- B27 titanium monosilicide(010) surface, 3.6 Å film: DFT-PBE electronic DOS in a window of about ±0.2 eV centered on the Fermi energy 0.853 states/eV per atom
- PtPdGeSi in Pmn21: DFT-PBEsol electronic DOS in a window of about ±0.2 eV centered on the Fermi energy 0.256 states/eV per atom